Simulation summary

an isolated pair of neutral Si and Hg atoms, lowest electronic state found, relative to the separate atoms; scalar-relativistic ωB97M-V (remark: not checked against measurements); interaction potential at an internuclear distance of 0.25 Å: 10425.0 eV; interaction potential at an internuclear distance of 0.3 Å: 6686.1 eV; interaction potential at an internuclear distance of 0.35 Å: 4505.3 eV; interaction potential at an internuclear distance of 0.4 Å: 3142.1 eV; interaction potential at an internuclear distance of 0.45 Å: 2236.9 eV; interaction potential at an internuclear distance of 0.5 Å: 1622.0 eV